Simulation summary

Calculations on In₃Te₄ (Fd3̄m) with r2SCAN meta-GGA yield a density of states N(E) averaged over approximately EF ± 0.4 eV of 0.323 states/eV per atom.